First-principles data

With r²SCAN+D3(BJ), we obtain for the neutral Ge_Sn defect (next to 3 Ge and 1 Sn) in ordered Ge0.4Sn0.6 (#12) (tin-rich, 30 atoms/cell) a ΔEf of 0.15 eV.
Calculations on a neutral H interstitial in zinc-blende GaN (F-43m) (32-atom cell, Ga-rich) with DFT (LDA) (remark: doubtful: it includes the strain energy of another functional's geometry) yield a ΔEf of 2.61 eV.
Calculations on the neutral Mg_Zn defect (site 2 of 2) in ordered Mg0.5Cd0.25Zn0.25Te (#1) (vs. pure elements, 32 atoms/cell) with MACE-MPA-0+D3(BJ) (machine-learned potential) yield a ΔEf of -0.92 eV.
With PET-MAD-S 1.6 (machine-learned potential), we obtain for the neutral v_W defect (site 1 of 3) in ordered W0.75Mo0.25Te2 (#25) (vs. pure elements, 24 atoms/cell) (remark: doubtful: it includes the strain energy of another functional's geometry) a ΔEf of 1.98 eV.
Calculations on the neutral C_i defect in CN2Nb3 (#38) (vs. pure elements, 30 atoms/cell) with DFT-PBE yield a ΔEf of 2.86 eV.
With DFT-PBEsol, we obtain for the neutral Sb_i defect in gray antimony (Sb) (vs. pure elements, 32 atoms/cell) a ΔEf of 2.72 eV.
Calculations on the neutral v_Sc defect (site 2 of 3) in Sc5InN6 (scandium indium nitride) (#10) (vs. pure elements, 24 atoms/cell) with DFT-PBE (remark: doubtful) yield a ΔEf of 9.25 eV.
With RPBE, we obtain for the neutral v_Na defect in LiN3Na2O6 (#8) (vs. pure elements, 24 atoms/cell) (remark: doubtful: it includes the strain energy of another functional's geometry) a ΔEf of 3.77 eV.